Computed values

Crystal	Method	Remark	Result
Σ21 (4-21)[11-2] symmetric tilt grain boundary in diamond-cubic Ge	r2SCAN meta-GGA	not checked against measurements	work of separation W_sep to relaxed, clean crystal surfaces 1.68 J/m^2; single-crystal cleavage work parallel to the boundary planes 2.34 J/m^2
(321) twin boundary in rutile TiO2	r2SCAN meta-GGA	not checked against measurements; may depend on the cell's size; a lower structure may exist; the boundary is a wide layer	work of separation W_sep to relaxed, clean crystal surfaces 1.25 J/m^2
β-Sn symmetric tilt GB (rotation axis [010], GB plane (503))	r2SCAN meta-GGA	not checked against measurements; r2SCAN puts another bulk phase lower; may depend on the cell's size; the boundary is a wide layer	work of separation W_sep to relaxed, clean crystal surfaces 0.69 J/m^2
twin boundary on (11-24) in WC-type TaN	r2SCAN meta-GGA	not checked against measurements	work of separation W_sep to relaxed, clean crystal surfaces 4.63 J/m^2; single-crystal cleavage work parallel to the boundary planes 7.37 J/m^2